Computed values

Task: estimate the r2SCAN meta-GGA result for Sb substituting for Se (3-fold site) in V2Se3 (P21/m) (1 in 18).
Answer: unit cell dimension a 6.428 Å, length of lattice vector b 3.361 Å, cell length c 8.904 Å, ⟨dNN⟩ (dopant site, 3-fold coordination) 2.656 Å and relative change in mean atomic volume 0.677 %